rubidium hexafluoroarsenate(11-20) surface in R-3, No. 148, 7.6 Å thick layer by r²SCAN → ionization potential 9.98 eV